First-principles data

Task: estimate the BEEF-vdW on rev-vdW-DF2 geometries result for an ordered monolayer of the sulfonic acid C4H10O3S (R-SO3H → RSO3* + ½ H2, R = butyl) on pristine Mo(110) (4.77 molecules per nm², 1 per cell) (remark: not checked against measurements).
Answer: reaction energy per molecule (from the uncoated surface and the gas, negative if favourable) -2.29 eV and work function of the uncoated surface 4.79 eV

Q: What does BEEF-vdW on rev-vdW-DF2 geometries give for an ordered monolayer of the phosphonic acid C18H39O3P (R-PO(OH)2 → RPO3H* + H*, R = octadecyl, H* on a surface anion) on pristine anatase TiO2(101) (5.17 molecules per nm², 2 per cell) (remark: not checked against measurements; protons moved, so the layer isn't quite the equation's product)?
A: The reaction energy per molecule (from the uncoated surface and the gas, negative if favourable) is -2.36 eV.

Task: estimate the BEEF-vdW on rev-vdW-DF2 geometries result for an ordered monolayer of the thiol C11H25NS (R-SH → RS* + ½ H2, R = 11-aminoundecyl) on pristine Ru(0001) (3.97 molecules per nm², 1 per cell) (remark: not checked against measurements).
Answer: reaction energy per molecule (from the uncoated surface and the gas, negative if favourable) -2.55 eV and work function of the uncoated surface 5.23 eV

Q: What does BEEF-vdW on rev-vdW-DF2 geometries give for an ordered monolayer of the carboxylic acid C12H24O3 (R-COOH → RCOO* + ½ H2, R = 11-hydroxyundecyl) on pristine W(110) (4.04 molecules per nm², 2 per cell) (remark: not checked against measurements)?
A: The reaction energy per molecule (from the uncoated surface and the gas, negative if favourable) is -2.46 eV and the work function of the uncoated surface is 5.05 eV.

Q: What does optB88-vdW on rev-vdW-DF2 geometries give for an ordered monolayer of the phosphonic acid C4H11O3P (R-PO(OH)2 → RPO3H* + ½ H2, R = butyl) on adsorbate-free TiN(100) (3.2 molecules per nm², 2 per cell) (remark: not checked against measurements)?
A: The reaction energy per molecule (from the uncoated surface and the gas, negative if favourable) is -3.63 eV.

Task: estimate the BEEF-vdW on rev-vdW-DF2 geometries result for an ordered monolayer of the aminosilane C16H21NSi (O-H* + R-SiMe2(NMe2) → O-SiMe2R* + HNMe2, R = biphenyl-4-yl) on hydroxyl-terminated α-Al2O3(0001) (bridging OH, 15.3 nm⁻²) (2.56 molecules per nm², 2 per cell) (remark: not checked against measurements).
Answer: reaction energy per molecule (from the uncoated surface and the gas, negative if favourable) -0.18 eV

Q: What does r2SCAN+rVV10 on rev-vdW-DF2 geometries give for an ordered monolayer of the alkyne C12H5F17 (Si-H* + R-C≡CH → Si-CH=CHR*, R = 1H,1H,2H,2H-perfluorodecyl) on H-capped Si(111) (every first-layer Si bearing a single H) (2.61 molecules per nm², 1 per cell) (remark: not checked against measurements)?
A: The reaction energy per molecule (from the uncoated surface and the gas, negative if favourable) is -2.76 eV.

Q: What does BEEF-vdW on rev-vdW-DF2 geometries give for an ordered monolayer of the amine C12H27N (R-NH2 → RNH2*, R = dodecyl) on bare monoclinic HfO2(-111) (4.58 molecules per nm², 2 per cell) (remark: not checked against measurements)?
A: The reaction energy per molecule (from the uncoated surface and the gas, negative if favourable) is -1.20 eV.